Calculated properties

[r2SCAN meta-GGA] amorphous GaZnO_x (Ga/Zn = 1/2), O atom (neighbours Ga at 1.85 Å (which has 3 O), Ga at 1.90 Å (4 O), Ga at 1.90 Å (4 O); 1.91 Å from the defect) at an O vacancy holding one H (charge +1; as H on metal; the missing O was bonded to 3 Ga; nearest metals Ga at 1.8 Å, Ga at 1.9 Å, Ga at 2.5 Å, Zn at 3.4 Å and Zn at 3.6 Å) (remark: not checked against measurements; a learned potential made the glass; includes a lasting rearrangement of the glass; without the cell's charged background, about 0.2 eV higher per unit of positive charge; with the core hole its sign may differ): initial-state O 1s core-level binding energy shift relative to the O average in the defect-free film = 0.75 eV, change in the atom's initial-state O 1s binding energy on introducing the defect = 0.61 eV
[HSE06 on r²SCAN geometries] In2O3 in the amorphous phase, In atom (bonded to 6 O; 3.50 Å from the defect) at interstitial H (charge -1; as H on metal; nearest metals In at 1.9 Å, In at 2.8 Å, In at 2.8 Å, In at 3.1 Å and In at 3.5 Å) (remark: such values missed their lab check, which had only other elements; a learned potential made the glass; usually not the lowest form at this charge): ¹¹⁵In quadrupolar coupling constant C_Q = 135 MHz
[PW6B95-D3(BJ)//ωB97X-D3(BJ)] gaseous Ir(CH3S)F5 (remark: spin-contaminated; a ground state's spin is unsure; strong spin-orbit coupling is left out): energy of the quartet relative to the doublet = -7.2 kJ/mol
[r2SCAN meta-GGA] amorphous InZnO_x (In/Zn = 1/2), O atom (bonded to 2 In and 2 Zn; 2.53 Å from the defect) at an O vacancy (charge +2; the missing O was bonded to 1 In and 3 Zn; nearest metals Zn at 1.8 Å, In at 2.5 Å, Zn at 2.5 Å, Zn at 2.6 Å and In at 3.3 Å) (remark: not checked against measurements; a learned potential made the glass; includes a lasting rearrangement of the glass; without the cell's charged background, about 0.2 eV higher per unit of positive charge; with the core hole its sign may differ): initial-state O 1s core-level binding energy shift relative to the O average in the defect-free film = 0.45 eV, change in the atom's initial-state O 1s binding energy on introducing the defect = 0.08 eV
[r²SCAN+rVV10] F-Ge(100) surface (2×1, 1 F on each dimer atom), etch step F2(g) → F (on a further Ge and a further Ge) + F (on the site's own Ge), with the surface's Ge-Ge parted (the first reaction of F2 near the Ge-Ge back bond of (*Ge)GeF3; once the site has reacted with 2 F2), 1.28 nm² supercell: dipole change Δμ per cell along the outward surface normal (adsorbed-product state minus starting surface) = -0.21 e Å
[ωB97M-V/SMD//B3LYP-D4] the aqueous oxidation of the Si-Ge bond of Si(OH)3-GeH3 (a cluster model of SiGe) by peracetic acid with HF, 3 further explicit waters, etchant at 1 mol/L, its parts already together, multistep oxidation (remark: this method missed its lab check; ωB97M-V's barriers for Ge and SiGe are far above those from measured etch rates): electronic part (gas phase) of the Gibbs activation barrier at 25 °C = 40.2 kJ mol⁻¹, implicit solvation contribution to the free energy barrier at 25 °C = -19.4 kJ mol⁻¹, ΔZPE term of the free-energy barrier ΔG‡ at 25 °C = 8.6 kJ mol⁻¹, thermal enthalpy correction to ΔG‡ (excluding ZPE) at 25 °C = -2.5 kJ mol⁻¹, contribution of the entropy of activation to ΔG‡ at 25 °C (−TΔS‡) = 58.6 kJ mol⁻¹
[one-shot HSE06 on r²SCAN+rVV10 orbitals and geometries] free-standing Hf0.5Zr0.5O2 slab (parent phase: antipolar orthorhombic Pbca, orientation: (211), cation layers: 5), indices for lattice parameters 10.0, 5.2 and 5.1 Å, cation planes alternately Hf and Zr, ε_biaxial = +3%, pristine surfaces (remark: not checked against measurements; it may have no barrier to the lower form; only metastable): surface energy (mean of both faces, relative to the equally strained crystal) = 1.2 J m-2, ΔE vs. unstrained bulk m-phase (P21/c) = 496.2 meV per cation
[r2SCAN meta-GGA] near-interfacial V_O defect containing 2 added F atoms, a-HfO2 on a-In3GaZn2O8, z = 0.5 Å into amorphous In3GaZn2O8, with z = 0 at interface 2 (remark: one site in one model; the defect moves or rebonds away from this site; a lower structure may be missing; not checked against measurements): E_B (bound if positive) relative to 2 separate interstitial F atoms at 5.4 Å in a-In3GaZn2O8, for E_F = E_VBM(a-In3GaZn2O8) = 2.46 eV
[G0W0@ωB97X-D3(BJ)//ωB97X-D3(BJ)] gaseous AlMe2(Me-amd), name: (N,N'-dimethylacetamidinato)dimethylaluminium: ionization energy of occupied level 1, counted from the highest, degenerate levels grouped = 8.3 eV
[PBE0-D3(BJ)/SMD//B3LYP-D4 with no outer waters] aqueous conversion of [Ce(C4H4O4)(H2O)8]⁺ (capped square antiprismatic, doublet, ligand bound by 1 carboxyl O) to [Ce(C4H4O4)(H2O)7]⁺ (dodecahedral, doublet, ligand bound by 1 carboxyl O), balanced by liquid water; ligand, in any protonation state: succinate (remark: not checked against measurements): change in standard Gibbs free energy at 25 °C = 2.5 kJ mol⁻¹
[RPBE//rev-vdW-DF2] reaction Ir(Me-amd)(CO)2* → Ir(CO)2* + Me-amd* on Ir(111) precovered with 5.0 C2H5 per nm², 1.61 nm² cell, Me-amd: N,N'-dimethylacetamidinate (remark: the barrier may be far too high, as the path may not begin at the reactant's lowest pose; the saddle has no imaginary mode on a rigid slab; the saddle is mainly another motion than the bond's breaking; the reactant is unbound in this method, so this means little): activation energy from the adsorbed reactant = 2.29 eV
[HSE06 ΔSCF on r²SCAN+rVV10 geometries] surface-hydroxylated (0001) α-Al2O3 (areal density of bridging OH = 15.3 nm⁻²), C atom (in C8H8O2Ru; bonded to H, 2 C and Ru; C-C 1.43 to 1.52 Å, C-Ru 2.25 Å; one of 2 alike) of the adsorbed product of the step Ru(chd)(CO)3 → Ru(chd)(CO)2* + CO (chd = 1,3-cyclohexadiene), θ = 0.73 nm⁻² (remark: not checked against measurements; the product may have lower forms): core-level C 1s binding-energy shift (relative to C bonded to H, 2 C and Ru in gaseous Ru(chd)(CO)3, C-C 1.43 to 1.51 Å, C-Ru 2.22 Å) = -1.62 eV
[HSE06 hybrid DFT] Cl on O's site in amorphous In-Ga-Zn oxide (In:Ga:Zn = 1:2:1), mean over sites (remark: a learned potential made the glass; not checked against measurements; a lower hop is often missed; one hop doesn't show how mobile it is): lowest E_m for one Cl hop, q = +1 = 2.15 eV
[HSE06 ΔSCF on r²SCAN geometries] α-GaN, point defect Ti_i, charge +4, atom: N with 1 Ti at 1.82 Å and 3 Ga at 2.03 to 2.07 Å, 1.8 Å from the defect (remark: such values missed their lab check): change in nitrogen 1s binding energy from its perfect-crystal value = 2.17 eV
[RPBE//rev-vdW-DF2] Si2H6 adsorbed on Si-terminated PtSi(011) (axes b < a < c) precovered with 3.8 CH3 per nm², 1.58 nm² surface supercell (remark: the same calculation in rev-vdW-DF2 missed its lab check on clean surfaces): ΔE_ads (negative for stable adsorption) = 0.25 eV, ΔE_ads relative to the clean surface (positive = weaker adsorption) = 0.03 eV
[HISS] V_Ge near the interface of a pseudomorphic Ge film on Si(001), d = 2.2 Å into Ge from interface 1, 4 bonded Ge neighbours (remark: one site in one model; the same calculation in HSE06 missed its lab check): Fermi energy relative to the Ge VBM at which charge states 0 and -1 are equally stable = 0.18 eV, Fermi energy relative to the Ge VBM at which charge states -1 and -2 are equally stable = 0.51 eV